formula  system  functional  remark  result
Ru(0001) with a quarter monolayer of atomic oxygen adsorbed at hcp hollows in a (2×2) arrangement  N atom (bonded to 2 C and Ta; one of 5 alike) of intact adsorbed Ta(NMe2)5, 0.99 nm⁻² coverage  r²SCAN on r²SCAN+rVV10 geometries  the hole is probably overscreened in this small cell  final-state partial charge on N from Bader analysis, including the charge of the core hole -1.21 e; increase in the adsorbate's Bader electron population with the core hole (an overestimate of the charge transfer) 0.46
Si<sub>27</sub>C<sub>18</sub>O<sub>45</sub>H<sub>54</sub> model of porous organosilicate glass (SiCOH) with two methyls for every three silicon atoms  reaction Si-O + H2 → Si-H + H-O of one molecule with one Si-O bond, pre-reactive complex, one typical scissile bond (1.62 Å), attack at Si bearing 3 O and 1 C, leaving-group O attached to 2 Si, angle at O of 139°  r²SCAN+rVV10  the glass is a bond-switching model  interatomic distance from the attacked Si center to the leaving-group O 1.62 Å; distance of the molecule's attacking hydrogen atom from the attacked silicon atom 4.25 Å; H(attacking)–H(transferred) distance 0.75 Å; leaving O–transferred H separation 3.01 Å